DFT results

r2SCAN+SOC predicts that the (111) L12 Pd$_3$V surface (t$_{film}$ = 4.4 Å) has a total magnetic moment per atom of 0.55 Bohr magnetons per atom. DFT (r2SCAN) predicts that MgAs$_3$P (Pc) has a V/N of 22.5 Å³/atom. DFT (r2SCAN) predicts that a neutral As-on-Sn antisite in SnCuAsS$_4$ (Imma) (supercell size: 28 atoms) has an average outward displacement of the defect's nearest neighbors of -0.003 angstrom and a largest displacement of a host atom of 0.071 angstrom. DFT-PBEsol predicts that Sr5Mg4Zn (P4/mmm) has a minimum optical phonon frequency ω$_{min}$ at the Γ point (imaginary modes negative) of 41.65 1/cm. HSE06+D3 gives a sheet of ZrTiS4 (P2/m) (1 layer) a calculated band gap of 1.23 eV. PET-OMAD-S (machine-learned potential) gives a neutral Mo-on-Si antisite (next to 6 Co, 1 Mo and 6 Si) in Co$_3$MoSi$_4$ (R3) (32-atom cell, chemical potentials of the pure elements) an E$_f$ of 1.86 eV. r2SCAN+SOC gives the (010) surface of Hf3Mo2Pd (Cmmm) (20.6 Å film) a WF of 4.50 eV. HSE03 gives Co substituting for W (6-fold site) in W$_2$As$_3$ (C2/m) (1 of 12 replaced) a N(E) within ~0.4 eV of E$_F$ of 0.281 states/eV per atom.